Within harmonic transition-state theory on r²SCAN+rVV10//rev-vdW-DF2, the reaction Si(CH3)(OC(CF3)(CHC(CF3)(O)))* → SiOC(CF3)(CHC(CF3)(O))* + CH3* on Ru(0001) (remark: the same calculation in rev-vdW-DF2 missed its lab check on barriers) is found to have a log10 of the forward rate constant in s⁻¹ (200 °C) of 1.1, a log10 of the forward rate constant in s⁻¹ (300 °C) of 3.1, a log10 of the forward rate constant in s⁻¹ (400 °C) of 4.5 and a log10 of the backward rate constant in s⁻¹ (300 °C, per site at unit coverages) of 5.4.
An O atom (bonded to 3 In and 1 Zn; 3.09 Å from the defect) at an O vacancy holding one H (charge -1; as H on metal; the missing O was bonded to 2 In and 1 Zn; nearest metals Ga at 1.1 Å, Zn at 1.8 Å, Zn at 2.0 Å, In at 3.3 Å and Zn at 3.4 Å) in amorphous mixed oxide of indium, gallium and zinc in the atomic proportions 3:1:1 was studied in r²SCAN (remark: not checked against measurements; a learned potential made the glass; it may ionize in a larger cell; metals trap two of the electrons, and in HSE06 such forms are almost never as stable as charge +1; without the cell's charged background, about 0.2 eV higher per unit of positive charge; with the core hole its sign may differ), where its initial-state O 1s binding-energy shift (relative to its element's mean in the defect-free film) equals -0.06 eV and its initial-state O 1s binding-energy shift (relative to the same atom without the defect) equals 0.16 eV.
Within rev-vdW-DF2 on r²SCAN+rVV10 geometries, the reaction Si-Si + H2O → Si-OH + H-Si of one molecule with one Si-Si bond in amorphous SiOₓ with x = 1.5 (modelled as Si44O66) (lowest found in a search over such bonds) (remark: barely checked against measurements; the glass is a bond-switching model; probably about 0.2 eV too low, to judge by coupled cluster on molecules) is found to have a transition-state energy (relative to the free gas and the empty glass) of 1.02 eV.
The reaction [C4H12NSi]* + Mo(PhEt)2 → [C4H12NSi]Mo(PhEt)* + PhEt (Mo(PhEt)2 = bis(ethylbenzene)molybdenum) at a full inhibitor layer of bis(dimethylamino)dimethylsilane (bound by SiMe2(NMe2)2 + H* → SiC4H12N* + C2H7N; 2.1 per nm²) on a-SiO2 with a surface OH coverage of 4.1 per nm² (1.45 nm² cell, gas at 10 Pa) was studied in transition-state theory on optB88-vdW//r²SCAN+rVV10 (remark: not checked against measurements; from a constrained structure, not a true saddle; one patch of a glass that a learned potential made; the slab has a lower form; with estimated vibrations), where its Arrhenius activation energy of the reaction from the adsorbed state (250 °C) equals 1.96 eV, its log10 of the rate constant of the reaction from the adsorbed state in s⁻¹ (250 °C) equals -6.1 and its log10 of the reaction probability per collision (250 °C) equals -17.9.
the gas-phase reaction Hf(nPr)Cl3 → HfCl3 + nPr was studied in ωB97M(2)//PBE0-D3(BJ) (remark: not checked against measurements), where its bond dissociation enthalpy at 298 K equals 310.9 kJ/mol.
a freestanding Ga2O3 membrane with (100) faces and 6 cation layers, taken from the β polymorph (C2/m) (indexed on a 12.2 × 3.0 × 5.8 Å cell, 2×1 cell, with 2 H2O taken up on each face per 35 Å² cell) was studied in r²SCAN+rVV10 (remark: not checked against measurements; sensitive to the arrangement of H), where its mean cation Bader charge in cation layer 1 (counted from the face with the higher vacuum level) equals 1.96 e, its mean cation Bader charge in cation layer 2 (counted from the face with the higher vacuum level) equals 1.95 e, its mean cation Bader charge in cation layer 3 (counted from the face with the higher vacuum level) equals 1.96 e, its mean cation Bader charge in cation layer 4 (counted from the face with the higher vacuum level) equals 1.96 e, its mean cation Bader charge in cation layer 5 (counted from the face with the higher vacuum level) equals 1.96 e and its mean cation Bader charge in cation layer 6 (counted from the face with the higher vacuum level) equals 1.94 e.
The point defect Hf_{Mg} in tetragonal MgF2 was studied in DD-RSH-CAM (remark: spin-orbit coupling matters here, and is left out; less sure for a partly filled d or f shell; the host's gap may be too wide), where its transition level above valence band (+2/+1) equals 9.30 eV, its transition level below conduction band (+2/+1) equals 4.90 eV, its transition level above valence band (+1/0) equals 11.85 eV, its transition level below conduction band (+1/0) equals 2.35 eV, its transition level above valence band (0/-1) equals 12.57 eV and its transition level below conduction band (0/-1) equals 1.64 eV.
the Ruddlesden-Popper form of Sr4Ti3O10 ((001) film at +1% biaxial strain, space group Fmm2) was studied in r²SCAN+rVV10 (remark: not checked against measurements), where its mean bond length of Sr equals 2.713 Å, its shortest bond of Sr equals 2.467 Å, its effective coordination number of Sr equals 10.2, its largest displacement of Sr from its ideal site equals 0.05 Å, its mean bond length of Ti equals 1.957 Å and its shortest bond of Ti equals 1.913 Å.
the gas-phase dissociation HfCl3(OMe) → HfCl3 + OCH3 was studied in CCSD(T)//ωB97X-D3(BJ) (remark: not checked against measurements), where its bond dissociation energy at 0 K equals 5.45 eV.
gaseous ZrFCl3 (name: trichlorofluorozirconium) was studied in binary-encounter-Bethe (BEB) theory on Hartree-Fock orbitals with an ωB97M-V threshold (remark: not checked against measurements; Hartree-Fock's electronic state may differ from DFT's), where its total electron-impact ionization cross section at 200 eV equals 10.2 Å², its total electron-impact ionization cross section at 500 eV equals 6.07 Å² and its total electron-impact ionization cross section at 1000 eV equals 3.70 Å².
The point defect Mn_{Si} in Si (charge 0, spin 3/2, about C3v symmetry, nucleus: Si with 4 Si at 2.33 to 2.36 Å, 3.85 Å from the atom with the most spin, mean of 3 alike) was studied in HSE06 (remark: may be spin-contaminated), where its net spin on the atom (in its Voronoi cell) equals 0.000 electrons, its net s spin on the atom (in its PAW sphere) equals 0.001 electrons, its net p spin on the atom (in its PAW sphere) equals -0.003 electrons and its net d spin on the atom (in its PAW sphere) equals 0.001 electrons.
the gas-phase ion-pair formation e⁻ + TeMe → Te⁻ + CH3⁺ + e⁻ was studied in B2GP-PLYP-D3(BJ)//ωB97X-D3(BJ) (remark: not checked against measurements), where its thermochemical threshold energy at 0 K equals 10.13 eV.